Simulation summary

## pristine (111) facet of Al, ordered monolayer of the thiol C11H25NS (R-SH → RS* + ½ H2, R = 11-aminoundecyl), surface density 4.84 molecules per nm², 1 in each cell
rev-vdW-DF2 results
remark: this kind of calculation missed its lab check
monolayer thickness (from the uncoated surface's top atom to the molecules', not counting H): 14.9 Å

## product complex of the gas-phase ligand exchange Ta((CH3)3CN)(N(CH3)2)3 + Al(CH3)3 → Ta((CH3)3CN)(N(CH3)2)2(CH3) + Al(N(CH3)2)(CH3)2, in the singlet electronic state
ωB97M-V//ωB97X-D3(BJ) results
remark: not checked against measurements
enthalpy at 298 K relative to the separated reactants: -177.5 kJ/mol

## ordered Hf$_{0.5}$Zr$_{0.5}$O$_2$ in Pc, fluorine–scandium defect pair (F$_\text{O}$–Sc$_\text{Hf}$), polar orthorhombic phase, Hf and Zr in alternate (001) planes, charge -1, spin 1/2, on the O site with 2 Hf and 1 Zr at a mean 2.11 Å, about C1 symmetry, nucleus: O with 2 Hf at 2.03 to 2.16 Å and 1 Zr at 2.12 Å, 3.51 Å from the atom with the most spin
HSE06 results
isotropic ¹⁷O hyperfine coupling a: -22.2 MHz
axial ¹⁷O hyperfine coupling b (A∥ = a + 2b): -3.40 MHz
quadrupole coupling eQVzz/h of ¹⁷O: 1.75 MHz
field-gradient asymmetry η: 0.47
net spin on the atom (in its Voronoi cell): 0.052 electrons
net s spin on the atom (in its PAW sphere): 0.002 electrons

## Ge, mercury on a lattice site, at the measured lattice, charge 0, spin 1, about C3v symmetry, nucleus: Ge with 4 Ge at 2.44 to 2.46 Å, 4.01 Å from the atom with the most spin, mean of 6 alike
r²SCAN on HSE06 geometries results
remark: the ground state is unsure; probably depends on the cell's size; sensitive to the k-mesh; the isotropic part lacks core polarization
isotropic ⁷³Ge hyperfine coupling a: -1.62 MHz
axial ⁷³Ge hyperfine coupling b (A∥ = a + 2b): -0.93 MHz